Q: What does HSE06 give for a (001)-oriented ZnIn2SnAs4 surface [No. 121] (terminated by half a plane of In, with 2 As beneath, from the bulk band edges)?
A: The electron affinity is 4.17 eV.

Q: What does r²SCAN+rVV10 give for a (010)-oriented Ba2Bi2O2Se3 surface [No. 12] (terminated by Se (out of Ba2Bi2O2Se3), with Ba2Bi2O2Se2 (out of Ba2Bi2O2Se3) and Ba2Bi2O2Se3 beneath, from the bulk band edges)?
A: The electron affinity is 3.54 eV.

Q: What does r2SCAN give for a (100)-oriented FeSc2S4 surface [No. 227] (terminated by half a plane of Fe, with Sc2S4 beneath, from the bulk band edges)?
A: The electron affinity is 4.59 eV.

Task: estimate the HSE06 result for a (110)-oriented ordered BaTe0.5Se2.5 surface [No. 8] (BaSe2-terminated, with Te beneath, from the bulk band edges).
Answer: electron affinity 3.61 eV

Q: What does r²SCAN+rVV10 give for a (110)-oriented ordered CuGaTe1.5S0.5 surface [No. 5] (Cu-terminated, with Te beneath, from the bulk band edges)?
A: The electron affinity is 4.06 eV.

Q: What does r²SCAN+rVV10 give for a (01-1)-oriented Nd2(C2O4)3·6H2O surface [No. 2] (terminated by half a plane of C2H4, with O beneath, from the bulk band edges) (remark: 4f levels left out)?
A: The electron affinity is 2.33 eV.

Q: What does HSE06 give for a (110)-oriented Zr2Pd2GaBi surface [No. 122] (Zr2Pd2GaBi-terminated, with Zr2Pd2GaBi beneath, from the bulk band edges)?
A: The electron affinity is 3.59 eV.

Task: estimate the r2SCAN result for a (110)-oriented La15GdO24 surface [No. 5] (O-terminated, with LaO beneath, from the bulk band edges).
Answer: electron affinity 0.62 eV

Q: What does r²SCAN+rVV10 give for a (102)-oriented TlSn2Br5 surface [No. 140] (Sn-terminated, with Br beneath, from the bulk band edges)?
A: The electron affinity is 3.72 eV.

Task: estimate the HSE06 result for a (112)-oriented ordered Mg0.5Zn0.5S surface [No. 115] (MgZnS2-terminated, with MgZnS2 beneath, from the bulk band edges).
Answer: electron affinity 3.18 eV

Q: What does r2SCAN give for the (001) surface of LaMnN2 [Pmmn] (ending in N over La, from the bulk band edges)?
A: The electron affinity is 2.17 eV.

Task: estimate the HSE06 result for the (10-11) surface of BaIrSbO6 [P312] (ending in 2 O over Sb, from the bulk band edges).
Answer: electron affinity 4.78 eV

Task: estimate the HSE06 result for a (110)-oriented In3AsSe2S surface [No. 31] (S-terminated, with InSe beneath, from the bulk band edges).
Answer: electron affinity 5.00 eV

Task: estimate the r2SCAN result for a (10-12)-oriented ScTiSbO6 surface [No. 163] (terminated by 2 O, with 2 O and TiSb beneath, from the bulk band edges).
Answer: electron affinity 4.54 eV

Q: What does r²SCAN+rVV10 give for the (10-14) surface of As2Te2S [R-3m] (ending in As over Te, from the bulk band edges)?
A: The electron affinity is 4.31 eV.

Task: estimate the HSE06 result for the (100) surface of Sr2MnO4 [I4/mmm] (ending in Sr2MnO4 over Sr2MnO4, from the bulk band edges).
Answer: electron affinity 2.77 eV

Q: What does HSE06 give for a (10-1)-oriented BaP2 surface [No. 14] (Ba-terminated, with P beneath, from the bulk band edges)?
A: The electron affinity is 2.87 eV.

Q: What does HSE06 give for a (001)-oriented MgGa2GeN4 surface [No. 121] (terminated by half a plane of Ga, with 2 N beneath, from the bulk band edges)?
A: The electron affinity is 1.92 eV.

Q: What does HSE06 give for a (101)-oriented ordered Sr0.5Ca0.5O surface [No. 141] (SrO-terminated, with CaO beneath, from the bulk band edges)?
A: The electron affinity is -0.80 eV.

Task: estimate the r²SCAN+rVV10 result for the (01-1) surface of C30H26Cu3N4O10 [P-1] (ending in H (out of CH) over H (out of CH2), half a plane of H, C, C (out of CH) and 2 H, from the bulk band edges).
Answer: electron affinity 4.00 eV

Task: estimate the HSE06 result for a (010)-oriented Ca5Ga2Sb6 surface [No. 55] (terminated by half a plane of Ca, with Ca and Sb beneath, from the bulk band edges).
Answer: electron affinity 2.79 eV

Task: estimate the HSE06 result for a (101)-oriented Ti3Ni4Sb4 surface [No. 121] (terminated by half a plane of Sb, with Ni beneath, from the bulk band edges).
Answer: electron affinity 3.94 eV

Q: What does r2SCAN give for a (110)-oriented AgCd2GaS4 surface [No. 121] (S-terminated, with 2 Cd beneath, from the bulk band edges)?
A: The electron affinity is 4.66 eV.

Q: What does HSE06 give for a (001)-oriented ordered Ta0.5Nb0.5O2 surface [No. 12] (O-terminated, with Ta beneath, from the bulk band edges)?
A: The electron affinity is 4.89 eV.